Crystal	Space group	Case	Theory	Remark	Surface energy relative to the bulk and H2 molecules [J/m²]
SnGe	P63mc	(10-10) surface, 3.7 Å film, hydrogen-capped	DFT-LDA	doubtful: it includes the strain energy of another functional's geometry	0.305